First-principles data

| formula | symmetry | system | method | remark | result |
|---|---|---|---|---|---|
| GaIr<sub>4</sub>Y<sub>4</sub> | C2/m, No. 12 | neutral yttrium vacancy (7-fold site), supercell of 27 atoms | DFT (PBEsol) | - | density of states within about 0.4 eV of the Fermi level 0.575 states/eV per atom |
| Ga<sub>4</sub>Pt<sub>3</sub>Y<sub>2</sub>Zn | C222, No. 21 | - | optB88-vdW | - | density of states within about 0.4 eV of the Fermi level 0.514 states/eV per atom |
| MgSb<sub>2</sub>Zr | P-3m1, No. 164 | - | r2SCAN meta-GGA | - | density of states within about 0.4 eV of the Fermi level 0.304 states/eV per atom |
| cubic Laves phase Fe<sub>2</sub>La | - | neutral iron vacancy, supercell of 24 atoms | r2SCAN meta-GGA | - | density of states within about 0.4 eV of the Fermi level 0.951 states/eV per atom; spin polarisation near the Fermi level -34.38 %; net spin moment of the cell 31.47 μB; largest spin moment on one atom 2.668 μB |
| Ni2CuAl4 | I4/mmm | - | DFT (PBEsol) | - | density of states within about 0.4 eV of the Fermi level 0.413 states/eV per atom |
| CuFeNiPd<sub>8</sub> | Cm, No. 8 | - | DFT (PBEsol) | - | density of states within about 0.4 eV of the Fermi level 1.141 states/eV per atom; spin polarisation near the Fermi level -30.94 %; largest spin moment on one atom 3.321 μB; energy of mixing from FePd8Cu2 and FePd8Ni2 in the C2/m structure 4.124 meV/atom |
| A15 GeMo<sub>3</sub> | - | antimony substitutional on germanium, 1 in every 8 substituted | rev-vdW-DF2 | - | density of states within about 0.4 eV of the Fermi level 0.527 states/eV per atom |
| AlCuNiTi | Imm2, No. 44 | - | BEEF-vdW | - | density of states within about 0.4 eV of the Fermi level 0.543 states/eV per atom |
| Al<sub>6</sub>Ir<sub>3</sub>Rh | P3m1, No. 156 | neutral iridium vacancy (site 2 of 3), supercell of 30 atoms | r2SCAN meta-GGA | - | density of states within about 0.4 eV of the Fermi level 0.425 states/eV per atom |
| AgGa<sub>2</sub>Rh<sub>2</sub> | P4/mbm, No. 127 | - | DFT (PBEsol) | - | density of states within about 0.4 eV of the Fermi level 0.392 states/eV per atom |
| B<sub>4</sub>Rh<sub>4</sub>Y | P4<sub>2</sub>/nmc, No. 137 | - | DFT (PBEsol) | - | density of states within about 0.4 eV of the Fermi level 0.413 states/eV per atom |
| S<sub>7</sub>SeSnW<sub>3</sub> | P3m1, No. 156 | neutral fluorine interstitial, supercell of 36 atoms | rVV10 | - | density of states within about 0.4 eV of the Fermi level 0.148 states/eV per atom |
| antiperovskite InNSc<sub>3</sub> | Pm-3m, No. 221 | - | revTPSS | - | density of states within about 0.4 eV of the Fermi level 0.471 states/eV per atom |
| CoSSe | P2<sub>1</sub>3, No. 198 | tellurium substitutional on sulfur, 1 in every 8 substituted | DFT (PBEsol) | - | density of states within about 0.4 eV of the Fermi level 0.714 states/eV per atom |
| Co<sub>4</sub>Hf<sub>2</sub>ScSi<sub>4</sub> | C2/m, No. 12 | zirconium substitutional on hafnium, 1 in every 6 substituted | r2SCAN+SOC | - | density of states within about 0.4 eV of the Fermi level 0.601 states/eV per atom |
| Ge<sub>5</sub>La<sub>8</sub>Si | I-4, No. 82 | neutral lanthanum self-interstitial, supercell of 28 atoms | r2SCAN meta-GGA | - | density of states within about 0.4 eV of the Fermi level 0.567 states/eV per atom |
| B2 IrAl | Pm-3m | Sb substituting for Ir, 1 in 16 | OFR2 | - | density of states within about 0.4 eV of the Fermi level 0.356 states/eV per atom |
| Co<sub>15</sub>Fe<sub>16</sub>Re | Fm-3m, No. 225 | - | r2SCAN meta-GGA | - | density of states within about 0.4 eV of the Fermi level 0.475 states/eV per atom; spin polarisation near the Fermi level -37.54 %; largest spin moment on one atom 3.120 μB |
| As<sub>4</sub>Ru<sub>6</sub>Y | P-6m2, No. 187 | germanium substitutional on arsenic (9-fold site), 1 in every 12 substituted | HSE06 hybrid DFT | - | density of states within about 0.4 eV of the Fermi level 0.359 states/eV per atom |
| Cu<sub>2</sub>RuSc<sub>4</sub>Zn | R-3m, No. 166 | neutral copper-on-ruthenium antisite defect, supercell of 32 atoms | OFR2 | - | density of states within about 0.4 eV of the Fermi level 0.688 states/eV per atom |
| CuAu-type NiPt | - | germanium substitutional on platinum, 1 in every 16 substituted | r2SCAN meta-GGA | - | density of states within about 0.4 eV of the Fermi level 0.926 states/eV per atom; spin polarisation near the Fermi level -56.83 %; net spin moment of the cell 19.35 μB; largest spin moment on one atom 0.980 μB |
| Cu<sub>3</sub>Ti<sub>5</sub> | P4/mmm, No. 123 | neutral titanium-on-copper antisite defect (site 2 of 2), supercell of 32 atoms | MS-B86bl | - | density of states within about 0.4 eV of the Fermi level 0.902 states/eV per atom |
| MgPt2Ga | P63/mmc | neutral Pt vacancy, 32-atom cell | HSE06 hybrid DFT | - | density of states within about 0.4 eV of the Fermi level 0.304 states/eV per atom |
| Nb<sub>7</sub>Ta | I4/mmm, No. 139 | - | r2SCAN+rVV10+SOC | - | density of states within about 0.4 eV of the Fermi level 1.364 states/eV per atom |
| Al<sub>3</sub>HfTi<sub>2</sub>Zr | Amm2, No. 38 | - | optB88-vdW | - | density of states within about 0.4 eV of the Fermi level 0.658 states/eV per atom |
| Cu2ZnSnSeTe3 | Cm | neutral Cu vacancy, 32-atom cell | r2SCAN meta-GGA | - | density of states within about 0.4 eV of the Fermi level 0.307 states/eV per atom |
| AgAl<sub>5</sub>Ti<sub>4</sub> | P4/mmm, No. 123 | neutral titanium vacancy (site 2 of 2), supercell of 40 atoms | DFT (PBEsol) | - | density of states within about 0.4 eV of the Fermi level 0.703 states/eV per atom |
| Pd<sub>12</sub>TaY<sub>3</sub> | P4/mmm, No. 123 | neutral yttrium-on-palladium antisite defect (site 4 of 5), supercell of 32 atoms | r2SCAN+SOC | - | density of states within about 0.4 eV of the Fermi level 0.277 states/eV per atom |
| MoP<sub>2</sub>Pd | P6<sub>3</sub>/mmc, No. 194 | - | mBEEF | - | density of states within about 0.4 eV of the Fermi level 0.304 states/eV per atom |
| Fe<sub>6</sub>Sn<sub>6</sub>Ti | P6/mmm, No. 191 | antimony substitutional on tin (site 1 of 3), 1 in every 18 substituted | r2SCAN+rVV10 | not the ground state | density of states within about 0.4 eV of the Fermi level 0.443 states/eV per atom; spin polarisation near the Fermi level -25.85 %; net spin moment of the cell 46.29 μB; largest spin moment on one atom 2.673 μB |
| C<sub>5</sub>Mo<sub>2</sub>Si<sub>2</sub>Ti | R3m, No. 160 | neutral silicon vacancy (site 1 of 2), supercell of 40 atoms | DFT (PBEsol) | - | density of states within about 0.4 eV of the Fermi level 0.383 states/eV per atom |
| Ag<sub>3</sub>Cu<sub>4</sub> | R3, No. 146 | - | r2SCAN+SOC | - | density of states within about 0.4 eV of the Fermi level 0.276 states/eV per atom |